Task: estimate the r²SCAN+rVV10 result for one Ti atom on free-standing single-layer trigonal-prismatic (1H) MoS2 with one top-face S vacancy, at 6% biaxial tensile strain (remark: this method missed its lab check).
Answer: binding energy at the most stable site, relative to the free atom (positive = bound) 5.45 eV, saddle-point energy for passing through, measured from the free-atom limit -4.52 eV, energy at the most stable site relative to bulk Ti -0.57 eV, energy change on moving one Ti atom from the bulk to the transition state for crossing the sheet 0.36 eV, energy change from an adatom on the pristine sheet to the most stable site -2.02 eV and E_TS for penetration vs. adatom on the pristine sheet -1.08 eV

Task: estimate the rev-vdW-DF2 with HSE06 band edges result for Na at an interstitial site in As2Se3 (space group C2/m) (each chemical potential set to the energy per atom of the pure element) (remark: a lower state may be missing; not checked against measurements).
Answer: formation energy with the Fermi level at midgap -1.19 eV and equilibrium charge state for a mid-gap Fermi level 1 e